## hexagonal Ir2B3 (P6_3/mmc, no. 194)
DFT (r2SCAN) results
V/N: 10.2 Å3/atom

## trigonal Mo2C (P-31m, no. 162), Ti-for-Mo substitution, on 1 of 18 sublattice sites
hybrid DFT (HSE06) results
energy of substitution: -1.70 eV

## double perovskite Ba2CdWO6 (Fm-3m), Ga substituting for Cd, 1 in 4
DFT (r2SCAN) results
calculated largest Eg near the Fermi energy: 3.124 eV
calculated energy gap between occupied and unoccupied states: 0.000 eV

## cubic MgTi3C (Pm-3m, no. 221), neutral Mg-on-Ti antisite, supercell of 40 atoms
BLYP results
D(E) averaged from about 0.4 eV below to about 0.4 eV above EF: 0.728 states/eV per atom